S on C's site near the interface of SiO2 on the polar faces of 4H-SiC, 1.2 Å into the 4H-SiC from interface 1, the Si face, (0001), of 4H-SiC against SiO2, at a site bonded to 4 Si by HISS (remark: one site in one model; shallow levels aren't counted) -> stable charge with the Fermi level at the VBM of 4H-SiC 2 e, stable charge with the Fermi level at the CBM of 4H-SiC 0.00 e